First-principles data

| formula | symmetry | theory | K0 [GPa] |
|---|---|---|---|
| NaFeF3 | Cmcm | r2SCAN+U | 68 |
| V2RuB2 | Cmmm | DFT (r2SCAN) | 293 |
| Hf3MnFe8 | R3m | DFT (r2SCAN) | 154 |
| La3Ni2B2N3 | I4/mmm | DFT (r2SCAN) | 153 |
| TcFe3Si8 | P4/mmm | DFT (r2SCAN) | 172 |
| Cs2B12H12 | Fm-3 | DFT (r2SCAN) | 11 |
| Sr2Bi2Se5 | P-3m1 | r2SCAN+rVV10 | 38 |
| CuAl3P2Se2 | P-4m2 | DFT (r2SCAN) | 81 |
| Ta2NbOs | Fm-3m | DFT (r2SCAN) | 254 |
| ordered ZnSn0.5Si0.5P2 | I-4 | DFT (r2SCAN) | 82 |
| Sr3ZnTa2O9 | P-3m1 | DFT (r2SCAN) | 162 |
| Ta2BC | Cmcm | DFT (r2SCAN) | 301 |